compound; space group; system; theory; remark; result
Ni2GeSi; P21/m; (010) surface, 5.0 Å film; DFT-LDA; -; "mean nearest-neighbor separation 2.241 Å; distance between the top and bottom atomic planes of the slab 3.420 Å; minimum distance between any two atoms 2.215 Å"
CoPtSi4; C2/m; -; DFT (PBE); -; electronic density of states near the Fermi level (within about 0.4 eV) 0.204 states/eV per atom
Mg2SnSiO6; R3; Al substituting for Si, 1 in 4; DFT (PBE); -; "total magnetization of the cell 0.927 μB; largest on-site spin moment 0.052 μB"
Mg3P2; P-3m1; (11-20) surface, 6.2 Å film; PET-OMat-S (machine-learned potential); -; surface energy σ 0.9 J/m2
CuAl3; P-3m1; Ge substituting for Al (next to 9 Al and 3 Cu), 1 in 27; DFT (PBEsol); -; substitution energy E_sub 0.4 eV
VMoN2; P-6m2, #187; (11-20) slab, 6.9 Å thick film; DFT (PBE); -; E_vac − E_F 3.8 eV
RuCuAl4; I422; (100) surface, 5.9 Å film; rev-vdW-DF2; doubtful: it includes the strain energy of another functional's geometry; surface energy σ 1.7 J/m2
CsPbICl2; P4/mmm, #123; -; r2SCAN meta-GGA; doubtful: the cell and its end members may not have kept one structure; mixing energy relative to CsPbCl3 and CsPbI3 in the Pm-3m structure 15.42 meV/atom